1. IrPS (P21/c), 193Ir Mössbauer spectrum: r²SCAN Ir quadrupole splitting 1.43 mm/s, electric field gradient Vzz at Ir 9.13 ×10²¹ V/m², asymmetry parameter of the electric field gradient at Ir 0.32
2. Rb2CuIrCl6 (P-3m1), 193Ir Mössbauer spectrum: r2SCAN+rVV10 Ir quadrupole splitting 0.28 mm/s, electric field gradient Vzz at Ir 1.79 ×10²¹ V/m², asymmetry parameter of the electric field gradient at Ir 0.00
3. SrIrAs2 (No. 63), 193Ir nuclear gamma resonance (NGR) spectrum: r²SCAN Ir quadrupole splitting -1.79 mm/s, electric field gradient Vzz at Ir -11.1 ×10²¹ V/m², asymmetry parameter of the electric field gradient at Ir 0.52
4. Sc4AuSbO (Cmcm), 197Au Mössbauer spectrum: r²SCAN Au quadrupole splitting 0.89 mm/s, electric field gradient Vzz at Au 8.40 ×10²¹ V/m², asymmetry parameter of the electric field gradient at Au 0.13
5. La3IrPt (No. 12), 193Ir nuclear gamma resonance (NGR) spectrum: r²SCAN Ir quadrupole splitting -1.71 mm/s, electric field gradient Vzz at Ir -10.0 ×10²¹ V/m², asymmetry parameter of the electric field gradient at Ir 0.81
6. Ti3Ir2CuGaAl2 (Amm2), 193Ir Mössbauer spectrum: r²SCAN Ir quadrupole splitting 3.13 mm/s, electric field gradient Vzz at Ir 19.9 ×10²¹ V/m², asymmetry parameter of the electric field gradient at Ir 0.36
7. Zr2Ag3Au2 (No. 65), 197Au nuclear gamma resonance (NGR) spectrum: r²SCAN Au quadrupole splitting 2.16 mm/s, electric field gradient Vzz at Au 20.2 ×10²¹ V/m², asymmetry parameter of the electric field gradient at Au 0.18
8. Ag2Au (No. 63), 197Au nuclear gamma resonance (NGR) spectrum: r²SCAN Au quadrupole splitting -0.17 mm/s, electric field gradient Vzz at Au -1.57 ×10²¹ V/m², asymmetry parameter of the electric field gradient at Au 0.39
9. LaCu2Au (No. 63), 197Au nuclear gamma resonance (NGR) spectrum: r²SCAN Au quadrupole splitting 2.28 mm/s, electric field gradient Vzz at Au 21.5 ×10²¹ V/m², asymmetry parameter of the electric field gradient at Au 0.01
10. BiIrSe (P213), 193Ir Mössbauer spectrum: r²SCAN Ir quadrupole splitting -0.72 mm/s, electric field gradient Vzz at Ir -4.64 ×10²¹ V/m², asymmetry parameter of the electric field gradient at Ir 0.00
11. MgRuIr2Ga4 (No. 166), 193Ir nuclear gamma resonance (NGR) spectrum: r²SCAN Ir quadrupole splitting -0.27 mm/s, electric field gradient Vzz at Ir -1.74 ×10²¹ V/m², asymmetry parameter of the electric field gradient at Ir 0.00
12. Y2FeIr2 (Immm), 193Ir Mössbauer spectrum: r²SCAN Ir quadrupole splitting -5.23 mm/s, electric field gradient Vzz at Ir -32.7 ×10²¹ V/m², asymmetry parameter of the electric field gradient at Ir 0.48